Calculated properties

Within LAK, CdW$_{6}$SiSe$_{6}$ (P$\bar{6}$, No. 174) is found to have a calculated band gap of 0.0 eV.
Zn5S4Se (I-4m2) was studied in PBEsol+U, where its calculated band gap equals 1.9 eV.
Within GGA-PBEsol, Sr2ZrTiO6 (I4/m) (-2.25% uniaxial strain along [110]) is found to have a calculated band gap of 2.7 eV.
Within rev-vdW-DF2, CuSe2O5 (C2/c) (remark: not the ground state; doubtful: the gap is so narrow that the bands may be crossed or inverted) is found to have a calculated band gap of 0.0 eV.
MnCd$_{3}$Te$_{4}$ (Pmm2, No. 25) was studied in r²SCAN+rVV10, where its calculated band gap equals 1.4 eV.
Pt$_{2}$Co$_{3}$Fe$_{5}$ (P4/mmm, No. 123) (keeping the Fe$_{5}$Co$_{3}$Ni$_{2}$ lattice) was studied in LDA, where its calculated band gap equals 0.0 eV.
NiAl2 (I4/mmm) (+1% biaxial strain in the (001) plane) was studied in RPBE, where its calculated band gap equals 0.0 eV.
ZrTiPb$_{2}$O$_{6}$ (P4mm, No. 99) was studied in vdW-DF-C09, where its calculated band gap equals 1.8 eV.
Within PW91, Hf$_{2}$GeNbO$_{8}$ (Amm2, No. 38) is found to have a calculated band gap of 0.0 eV.
Within revPBE, PbHgSTe (P4/mmm) is found to have a calculated band gap of 0.0 eV.
Within rSCAN, Ru$_{2}$Ta$_{3}$ (P4/mmm, No. 123) is found to have a calculated band gap of 0.0 eV.
A two-dimensional structure of HfWS$_{4}$ (keeping the WMoS$_{4}$ lattice) was studied in HSE06, where its calculated band gap equals 0.0 eV.